Computed values

HSE06+D3(BJ) gives orthorhombic VClBr$_3$ (Pmn2$_1$) (at a pressure of 4 GPa) a highest spin moment of any atom of 0.951 μ_B.
LDA+U predicts that GdCuO2 (P63/mmc) has a highest spin moment of any atom of 6.853 μ_B.
optPBE-vdW predicts that MgMn2O3 (C2/m) has a highest spin moment of any atom of 4.294 μ_B.
vdW-DF-C09 gives orthorhombic CuSiSO$_2$ (Pmc2$_1$) (at a pressure of 4 GPa) (remark: doubtful: the run may have ended in a false, metastable or unconverged electronic or spin state) a highest spin moment of any atom of 0.001 μ_B.
AM05+SOC gives BaVF6 (R-3m) a highest spin moment of any atom of 0.954 μ_B and a highest atom-resolved orbital moment m$_L$ in absolute value of 0.090 μ_B.
HSE06 predicts that cubic Ti$_2$CoPb (F$\bar{4}$3m) (remark: doubtful) has a highest spin moment of any atom of 1.787 μ_B.
DD-RSH-CAM gives KGdPo2 (P63/mmc) a highest spin moment of any atom of 7.123 μ_B.
TASK gives orthorhombic Fe$_2$BiSbO$_8$ (Immm) (uniaxial strain ∥ [100]: +1.6%) a highest spin moment of any atom of 4.262 μ_B.
SOGGA predicts that RuAuF6 (R-3) (remark: not the ground state) has a highest spin moment of any atom of 1.849 μ_B.
r²SCAN+rVV10 gives CuSiO3 (Pmma) (+3% uniaxial strain along [010]) (remark: not the ground state) a highest spin moment of any atom of 0.697 μ_B.
r²SCAN+rVV10 predicts that NiAgC4N4 (Cmcm) has a highest spin moment of any atom of 0.564 μ_B.
HSE06 predicts that rutile vanadium(IV) oxide (P4$_2$/mnm) has a highest spin moment of any atom of 0.891 μ_B.